Computed values

* α-cristobalite SiO2(101) with 4.9 single silanols per nm², after replacing 0.6 OH per nm² by Cl, 1.63 nm² cell: HSE06//r²SCAN+rVV10 vacuum-level shift ΔE_vac from the unmodified surface, with the slab-interior potential as reference 0.08 eV
* anatase TiO2(101), initially without adsorbates, modified by swapping 7.8 O per square nanometre for 2 Cl apiece, surface area of 1.16 nm² per cell: RPBE//r²SCAN+rVV10 (remark: a rebuilt layer, which a real surface needn't reach) vacuum-level shift ΔE_vac from the unmodified surface, with the slab-interior potential as reference 1.42 eV
* hydroxylated monoclinic HfO2(-111) (2.3 terminal + 2.3 bridging OH nm⁻²) after adsorbing 3.1 HF nm⁻², surface area of 1.31 nm² per cell: r²SCAN+rVV10 vacuum-level shift ΔE_vac from the unmodified surface, with the slab-interior potential as reference 0.03 eV
* β-Si3N4(0001) with 6.0 OH and 6.0 NH per nm², in which F has replaced 4.0 OH per nm², surface area of 1.50 nm² per cell: r²SCAN+rVV10 (remark: the starting surface has a lower form) vacuum-level shift ΔE_vac from the unmodified surface, with the slab-interior potential as reference -0.26 eV
* initially clean monoclinic ZrO2(-111) with 10.5 × 10¹⁴ O atoms per cm² replaced, each by 2 F atoms, surface area of 1.33 nm² per cell: rev-vdW-DF2//r²SCAN+rVV10 (remark: a rebuilt layer, which a real surface needn't reach) vacuum-level shift ΔE_vac from the unmodified surface, with the slab-interior potential as reference 1.87 eV
* initially bare bixbyite In2O3(111) surface after replacement of 5.1 O/nm² with F (2 F per O replaced), surface area of 1.78 nm² per cell: HSE06//r²SCAN+rVV10 (remark: a rebuilt layer, which a real surface needn't reach) vacuum-level shift ΔE_vac from the unmodified surface, with the slab-interior potential as reference 0.68 eV
* silicon (100) surface, initially bare with p(2×2) buckled dimers, with 3.4 × 10¹⁴ Cl atoms/cm² adsorbed, surface area of 1.18 nm² per cell: rev-vdW-DF2//r²SCAN+rVV10 (remark: r2SCAN+rVV10 missed its lab check on level shifts) vacuum-level shift ΔE_vac from the unmodified surface, with the slab-interior potential as reference 0.47 eV
* hydroxylated α-Al2O3(0001) with 15.3 bridge-bonded OH per nm², in which 10.2 OH per nm² have been substituted by F, surface area of 1.37 nm² per cell: rev-vdW-DF2//r²SCAN+rVV10 vacuum-level shift ΔE_vac from the unmodified surface, with the slab-interior potential as reference 2.47 eV
* initially bare Si0.5Ge0.5(100), with buckled dimers (p(2×2)), after adsorbing 13.1 Br per nm², surface area of 1.23 nm² per cell: HSE06//r²SCAN+rVV10 (remark: a rebuilt layer, which a real surface needn't reach; one random arrangement of the alloy; r2SCAN+rVV10 missed its lab check on level shifts) vacuum-level shift ΔE_vac from the unmodified surface, with the slab-interior potential as reference 0.86 eV
* AlN(10-10), with one NH2 on each top Al and one H on each top N, after replacing 4.3 NH2 per nm² by Cl, surface area of 0.93 nm² per cell: RPBE//r²SCAN+rVV10 vacuum-level shift ΔE_vac from the unmodified surface, with the slab-interior potential as reference 0.61 eV